crystal  symmetry  system  theory  remark  result
TaZnB4  Pmmm  C substituting for B (site 2 of 2), 12.5% C  LDA  -  DOS within ~0.4 eV of EF 0.217 states/eV per atom
SrPbGe2O6  P4/mmm  neutral germanium-site vacancy, 30-atom cell  vdW-DF-cx  doubtful: the average over energy may be far from the value at the Fermi level itself, and can even change the other way  DOS within ~0.4 eV of EF 0.077 states/eV per atom
TaMo  Cmmm  neutral molybdenum-site vacancy, 32-atom cell  PBEsol  -  DOS within ~0.4 eV of EF 0.786 states/eV per atom
RhPtNiAl3  C2  gold-on-nickel substitution, 1 in 4  PBEsol  -  DOS within ~0.4 eV of EF 0.411 states/eV per atom
Ga7AsSb6  R3m  -  r2SCAN  -  DOS within ~0.4 eV of EF 0.024 states/eV per atom
LaMo6S8  R-3  -  r2SCAN  doubtful  DOS within ~0.4 eV of EF 0.298 states/eV per atom
Hf3TiN4  Pm-3m  neutral H interstitial, 32-atom cell  PBE  -  DOS within ~0.4 eV of EF 0.363 states/eV per atom
Heusler MnNi2Al  -  chromium-on-manganese substitution, 25% Cr  PBE  -  DOS within ~0.4 eV of EF 0.777 states/eV per atom; spin polarisation of the electronic states near the Fermi level -13.48 %; cell spin magnetic moment 14.69 Bohr magnetons; maximum local spin moment 3.210 Bohr magnetons
Hf5ZrN6  P-3m1  neutral Hf vacancy (site 2 of 3), 36-atom cell  r2SCAN  -  DOS within ~0.4 eV of EF 0.260 states/eV per atom
LiMnAs  P4/nmm  copper-on-lithium substitution, 1 in 8  RPBE  -  DOS within ~0.4 eV of EF 0.195 states/eV per atom; cell spin magnetic moment 0.000 Bohr magnetons; maximum local spin moment 3.538 Bohr magnetons
ScLiSn  F-43m  neutral antisite tin on the scandium sublattice, 24-atom cell  PBE  -  DOS within ~0.4 eV of EF 0.291 states/eV per atom
ordered Hf0.2Zr0.8N  R-3m  -  PBE  -  DOS within ~0.4 eV of EF 0.324 states/eV per atom